First-principles data

Li3Sc3Ag3Al2Ga in Imm2, no. 44, +1% biaxial strain in the (001) plane
functional: r2SCAN+D3(BJ)-ATM
volume: 16.6 Å³/atom